formula; space group; system; method; remark; result
a-InGaZnO (In:Ga:Zn = 1:1:4); -; "Zn atom (with a share of the trapped electrons; neighbours O at 2.04, 2.07 and 2.11 Å; nearest metal Zn at 2.67 Å; 1.57 Å from the defect) at an O vacancy holding one H (charge -1; as H on metal; the missing O was bonded to 1 Ga and 2 Zn; nearest metals Zn at 1.6 Å, Zn at 1.7 Å, Zn at 2.1 Å, Zn at 2.2 Å and Zn at 3.3 Å)"; LAK ΔSCF on r2SCAN geometries; "not checked against measurements; a learned potential made the glass; it may ionize in a larger cell; metals trap two of the electrons, and in HSE06 such forms are almost never as stable as charge +1; includes a lasting rearrangement of the glass; without the cell's charged background, about 0.2 eV higher per unit of positive charge"; ΔEB(Zn 2p) with respect to the pristine-film Zn average -0.03 eV
amorphous InGaZnO4; -; "Zn atom (with a share of the trapped electrons; neighbours O at 2.03, 2.04, 2.09 and 2.26 Å; nearest metal In at 2.64 Å; 1.91 Å from the defect) at an O vacancy (charge 0; the missing O was bonded to 1 In, 1 Ga and 2 Zn; nearest metals In at 1.7 Å, Zn at 1.9 Å, Zn at 2.1 Å, Ga at 2.6 Å and In at 3.3 Å)"; r2SCAN ΔSCF; "not checked against measurements; a learned potential made the glass"; ΔEB(Zn 2p) with respect to the pristine-film Zn average -0.19 eV
amorphous In-Ga-Zn oxide (In:Ga:Zn = 3:1:2); -; "Zn atom (neighbours O at 1.90, 1.99 and 2.09 Å; H at 1.65 Å; nearest metal Zn at 2.77 Å; 1.65 Å from the defect) at an O vacancy holding one H (charge +1; as H on metal; the missing O was bonded to 1 In, 1 Ga and 2 Zn; nearest metals Zn at 2.0 Å, Zn at 2.0 Å, In at 2.5 Å, Ga at 2.9 Å and Ga at 3.2 Å)"; LAK ΔSCF on r2SCAN geometries; "not checked against measurements; a learned potential made the glass; without the cell's charged background, about 0.2 eV higher per unit of positive charge"; ΔEB(Zn 2p) with respect to the pristine-film Zn average 0.18 eV
a-InGaZnO (In:Ga:Zn = 2:1:1); -; "Zn atom (neighbours O at 1.89, 1.96, 1.97 and 2.04 Å; nearest metal In at 3.05 Å), quenched sample no. 7, free of defects"; HSE06 ΔSCF on r2SCAN geometries; "not checked against measurements; a learned potential made the glass"; ΔEB(Zn 2p) with respect to the pristine-film Zn average -0.40 eV
wurtzite ZnO; P63mc; Se on O's site, charge +2, atom: Zn with 4 O at 1.91 to 2.18 Å, 1 Se at 2.61 Å and 2 Zn at 2.72 Å, 2.6 Å from the defect; HSE06 ΔSCF on r2SCAN geometries; such values missed their lab check, which had only other elements; Zn 2p XPS chemical shift relative to the defect-free host 1.44 eV
a-InGaZnO (In:Ga:Zn = 1:3:6); -; "Zn atom (neighbours O at 1.92, 1.96, 2.00 and 2.27 Å; nearest metal Zn at 2.83 Å), quenched sample no. 1, free of defects"; HSE06 ΔSCF on r2SCAN geometries; "not checked against measurements; a learned potential made the glass"; ΔEB(Zn 2p) with respect to the pristine-film Zn average 0.62 eV
amorphous ternary oxide containing gallium and zinc in a mole ratio of 1 to 5; -; "Zn atom (neighbours O at 1.96, 1.97, 1.99 and 2.03 Å; nearest metal Zn at 2.63 Å; 2.59 Å from the defect) at interstitial H (charge +1; as a hydroxyl; nearest metals Zn at 2.4 Å, Zn at 2.6 Å, Zn at 2.6 Å, Zn at 2.6 Å and Zn at 2.7 Å)"; HSE06 ΔSCF on r2SCAN geometries; "not checked against measurements; a learned potential made the glass; without the cell's charged background, about 0.2 eV higher per unit of positive charge"; ΔEB(Zn 2p) with respect to the pristine-film Zn average -0.05 eV
amorphous In-Zn oxide (In:Zn = 1:3); -; "Zn atom (neighbours O at 1.99, 1.99 and 1.99 Å; H at 1.62 Å; nearest metal Zn at 2.91 Å; 1.62 Å from the defect) at interstitial H (charge -1; as H on metal; nearest metals Zn at 1.6 Å, Zn at 1.8 Å, In at 2.2 Å, Zn at 2.6 Å and Zn at 3.4 Å)"; HSE06 ΔSCF on r2SCAN geometries; "not checked against measurements; a learned potential made the glass; usually not the lowest form at this charge; includes a lasting rearrangement of the glass; without the cell's charged background, about 0.2 eV higher per unit of positive charge"; ΔEB(Zn 2p) with respect to the pristine-film Zn average 0.28 eV
a-InGaZnO (In:Ga:Zn = 1:2:1); -; "Zn atom (with a share of the trapped electrons; neighbours O at 1.89, 1.98 and 2.04 Å; nearest metal Ga at 2.38 Å; 3.44 Å from the defect) at an O vacancy holding one H (charge -1; as H on metal; the missing O was bonded to 1 In, 2 Ga and 1 Zn; nearest metals Zn at 1.8 Å, In at 2.2 Å, Ga at 2.4 Å, Ga at 3.1 Å and Zn at 3.4 Å)"; r2SCAN ΔSCF; "not checked against measurements; a learned potential made the glass; it may ionize in a larger cell; metals trap two of the electrons, and in HSE06 such forms are almost never as stable as charge +1; without the cell's charged background, about 0.2 eV higher per unit of positive charge"; ΔEB(Zn 2p) with respect to the pristine-film Zn average -0.53 eV
a-InGaZnO (In:Ga:Zn = 5:1:6); -; "Zn atom (with a share of the trapped electrons; neighbours O at 2.00, 2.24 and 2.26 Å; H at 1.67 Å; nearest metal Zn at 2.46 Å; 1.67 Å from the defect) at an O vacancy holding one H (charge -1; as H on metal; the missing O was bonded to 1 In and 3 Zn; nearest metals Zn at 1.6 Å, Zn at 1.8 Å, In at 2.0 Å, Zn at 2.2 Å and Zn at 3.1 Å)"; LAK ΔSCF on r2SCAN geometries; "not checked against measurements; a learned potential made the glass; it may ionize in a larger cell; metals trap two of the electrons, and in HSE06 such forms are almost never as stable as charge +1; without the cell's charged background, about 0.2 eV higher per unit of positive charge"; ΔEB(Zn 2p) with respect to the pristine-film Zn average -0.42 eV
bixbyite indium oxide; Ia-3, No. 206; F–Zn defect pair (F_O–Zn_In), charge 0, on the In site with 6 O at 2.13 to 2.23 Å, atom: Zn with 5 O at 2.04 to 2.23 Å and 1 F at 2.61 Å, part of the defect; PBEsol ΔSCF on r2SCAN geometries; such values missed their lab check, which had only other elements; ΔEB(Zn 2p) relative to Zn_In (q = -1) 0.57 eV
amorphous In-Zn oxide (In:Zn = 1:2); -; "Zn atom (neighbours O at 2.00, 2.05, 2.10, 2.19 and 2.24 Å; nearest metal Zn at 2.93 Å), defect-free, quenched sample 2"; HSE06 ΔSCF on r2SCAN geometries; "not checked against measurements; a learned potential made the glass"; ΔEB(Zn 2p) with respect to the pristine-film Zn average -0.15 eV
a-InGaZnO (In:Ga:Zn = 1:1:2); -; "Zn atom (neighbours O at 1.96, 1.98, 2.03 and 2.43 Å; H at 1.68 Å; nearest metal Ga at 2.72 Å; 1.68 Å from the defect) at interstitial H (charge -1; as H on metal; nearest metals Zn at 1.7 Å, Ga at 1.7 Å, Zn at 2.9 Å, Zn at 3.0 Å and In at 3.3 Å)"; LAK ΔSCF on r2SCAN geometries; "not checked against measurements; a learned potential made the glass; usually not the lowest form at this charge; includes a lasting rearrangement of the glass; without the cell's charged background, about 0.2 eV higher per unit of positive charge"; ΔEB(Zn 2p) with respect to the pristine-film Zn average 0.00 eV
a-InGaZnO (In:Ga:Zn = 3:2:1); -; "Zn atom (neighbours O at 1.88, 1.95, 2.01 and 2.28 Å; nearest metal Ga at 2.87 Å; 2.53 Å from the defect) at an O vacancy (charge +2; the missing O was bonded to 2 In, 1 Ga and 1 Zn; nearest metals Zn at 2.5 Å, In at 2.8 Å, Ga at 2.8 Å, In at 3.3 Å and In at 3.5 Å)"; HSE06 ΔSCF on r2SCAN geometries; "not checked against measurements; a learned potential made the glass; includes a lasting rearrangement of the glass; without the cell's charged background, about 0.2 eV higher per unit of positive charge"; ΔEB(Zn 2p) with respect to the pristine-film Zn average 0.85 eV
alpha-alumina; -; F–Zn defect pair (F_O–Zn_Al), charge 0, atom: Zn with 5 O at 1.89 to 2.22 Å and 1 F at 2.36 Å, part of the defect; r2SCAN ΔSCF; such values missed their lab check, which had only other elements; "ΔEB(Zn 2p) relative to Zn_Al (q = -1) 0.75 eV; initial-state term of ΔEB(Zn 2p) (reference: Zn on the Al site, defect charge -1) 0.80 eV; final-state screening term in ΔEB(Zn 2p) relative to Zn_Al(q = -1) -0.05 eV"
amorphous ternary oxide containing indium and zinc in a mole ratio of 5 to 1; -; "Zn atom (neighbours O at 1.93, 1.95 and 1.95 Å; H at 1.71 Å; nearest metal In at 2.92 Å; 1.71 Å from the defect) at an O vacancy holding one H (charge +1; as H on metal; the missing O was bonded to 1 In and 2 Zn; nearest metals In at 1.8 Å, Zn at 2.1 Å, Zn at 2.7 Å, In at 3.6 Å and In at 3.6 Å)"; HSE06 ΔSCF on r2SCAN geometries; "not checked against measurements; a learned potential made the glass; without the cell's charged background, about 0.2 eV higher per unit of positive charge"; ΔEB(Zn 2p) with respect to the pristine-film Zn average 0.48 eV
amorphous Ga-Zn oxide (Ga:Zn = 1:1); -; "Zn atom (with a share of the trapped electrons; neighbours O at 1.95, 2.06 and 2.08 Å; nearest metal Zn at 2.41 Å; 2.5 Å from the defect) at interstitial H (charge -1; as a hydroxyl; nearest metals Ga at 2.5 Å, Ga at 2.5 Å, Zn at 2.5 Å, Zn at 2.6 Å and Zn at 2.8 Å)"; HSE06 ΔSCF on r2SCAN geometries; "not checked against measurements; a learned potential made the glass; metals trap two of the electrons, and in HSE06 such forms are almost never as stable as charge +1; without the cell's charged background, about 0.2 eV higher per unit of positive charge"; ΔEB(Zn 2p) with respect to the pristine-film Zn average -0.71 eV
a-InGaZnO (In:Ga:Zn = 1:3:2); -; "Zn atom (neighbours O at 1.90, 1.94, 2.02, 2.30 and 2.39 Å; nearest metal In at 2.80 Å; 2.41 Å from the defect) at an O vacancy (charge +2; the missing O was bonded to 1 In, 1 Ga and 1 Zn; nearest metals In at 2.4 Å, Zn at 2.4 Å, Ga at 3.2 Å, Ga at 3.3 Å and In at 3.4 Å)"; LAK ΔSCF on r2SCAN geometries; "not checked against measurements; a learned potential made the glass; includes a lasting rearrangement of the glass; without the cell's charged background, about 0.2 eV higher per unit of positive charge"; ΔEB(Zn 2p) with respect to the pristine-film Zn average 0.39 eV
a-Al2O3-coated a-InGaZn4O7; -; "Zn atom (bonded to 3 O at 1.86 to 1.93 Å; 3.3 Å from the defect's centre; 1.6 Å into the amorphous InGaZn4O7 from the interface) at an O vacancy with 2 N in place of 2 O beside it (charge 0; 1.3 Å into the amorphous Al2O3 from the interface) in a stack"; HSE06 ΔSCF; "atoms' shifts narrowly missed their lab check; one small model of the interface; includes a wider rearrangement of the stack; atoms move off their sites"; Zn 2p core-level shift with respect to the mean binding energy in the interior of a-InGaZn4O7 without the defect 0.60 eV
a-InGaZnO (In:Ga:Zn = 1:4:1); -; "Zn atom (neighbours O at 1.94, 1.95, 2.26 and 2.36 Å; H at 1.58 Å; nearest metal Ga at 2.92 Å; 1.58 Å from the defect) at interstitial H (charge -1; as H on metal; nearest metals Zn at 1.6 Å, Ga at 1.8 Å, Ga at 2.7 Å, Ga at 3.4 Å and Ga at 3.4 Å)"; r2SCAN ΔSCF; "not checked against measurements; a learned potential made the glass; usually not the lowest form at this charge; without the cell's charged background, about 0.2 eV higher per unit of positive charge"; ΔEB(Zn 2p) with respect to the pristine-film Zn average -0.06 eV
amorphous ternary oxide containing gallium and zinc in a mole ratio of 1 to 2; -; "Zn atom (neighbours O at 1.91, 1.93 and 2.03 Å; H at 1.60 Å; nearest metal Zn at 2.61 Å; 1.6 Å from the defect) at interstitial H (charge -1; as H on metal; nearest metals Zn at 1.6 Å, Zn at 1.6 Å, Zn at 2.6 Å, Zn at 2.8 Å and Zn at 3.5 Å)"; r2SCAN ΔSCF; "not checked against measurements; a learned potential made the glass; usually not the lowest form at this charge; includes a lasting rearrangement of the glass; without the cell's charged background, about 0.2 eV higher per unit of positive charge"; ΔEB(Zn 2p) with respect to the pristine-film Zn average -0.02 eV
a-InGaZnO (In:Ga:Zn = 2:1:2); -; "Zn atom (neighbours O at 2.02, 2.03 and 2.06 Å; H at 1.63 Å; nearest metal Zn at 2.97 Å; 1.63 Å from the defect) at interstitial H (charge -1; as H on metal; nearest metals Zn at 1.6 Å, Ga at 1.8 Å, In at 3.0 Å, Zn at 3.5 Å and In at 3.5 Å)"; LAK ΔSCF on r2SCAN geometries; "not checked against measurements; a learned potential made the glass; usually not the lowest form at this charge; includes a lasting rearrangement of the glass; without the cell's charged background, about 0.2 eV higher per unit of positive charge"; ΔEB(Zn 2p) with respect to the pristine-film Zn average 0.34 eV
diamond cubic Si; Fd-3m; B on Si's site next to Zn on Si's site, charge -1, atom: Zn with 3 Si at 2.33 Å and 1 B at 2.98 Å, part of the defect; r2SCAN ΔSCF; "such values missed their lab check, which had only other elements; one k-point can split like atoms by about 0.3 eV; less sure, as charge may have moved towards the hole"; "ΔEB(Zn 2p) relative to Zn_Si (q = -2) 0.84 eV; final-state screening term in ΔEB(Zn 2p) relative to Zn_Si(q = -2) 0.36 eV"
amorphous ternary oxide containing indium and zinc in a mole ratio of 1 to 5; -; nearest metal to an H on metal at interstitial H (charge -1); HSE06 ΔSCF on r2SCAN geometries; "not checked against measurements; a learned potential made the glass; without the cell's charged background, about 0.2 eV higher per unit of positive charge; most sites probably have a lower form"; "Zn 2p BE shift vs. the defect-free film's Zn mean (average of 8 Zn sites) 0.14 eV; lowest Zn 2p chemical shift from the mean zinc binding energy in the defect-free film (8 sites where the atom is zinc) -0.40 eV; Zn 2p core-level binding energy shift relative to the Zn average in the defect-free film (maximum over 8 sites where the atom is Zn) 0.64 eV"
a-InGaZnO (In:Ga:Zn = 10:1:1); -; "Zn atom (neighbours O at 1.89, 1.96, 1.97 and 1.98 Å; nearest metal In at 2.91 Å), quenched sample no. 3, free of defects"; LAK ΔSCF on r2SCAN geometries; "not checked against measurements; a learned potential made the glass"; ΔEB(Zn 2p) with respect to the pristine-film Zn average -0.01 eV
a-InGaZnO (In:Ga:Zn = 4:2:3); -; "Zn atom (neighbours O at 1.89, 1.94, 2.03 and 2.12 Å; nearest metal Zn at 2.99 Å), quenched sample no. 3, free of defects"; r2SCAN ΔSCF; "not checked against measurements; a learned potential made the glass"; ΔEB(Zn 2p) with respect to the pristine-film Zn average -0.09 eV
a-SiO2-coated a-InGaZnO4; -; "Zn atom (bonded to 4 O at 1.91 to 2.10 Å; 2.7 Å from the defect's centre; 0.4 Å into the amorphous InGaZnO4 from the interface) at an O vacancy with added 2 H (charge +4; 0.8 Å into the amorphous SiO2 from the interface) in a stack"; HSE06 ΔSCF; "atoms' shifts narrowly missed their lab check; one small model of the interface; includes a wider rearrangement of the stack; the passivant doesn't stay bonded at the defect"; Zn 2p core-level shift with respect to the mean binding energy in the interior of a-InGaZnO4 without the defect 1.26 eV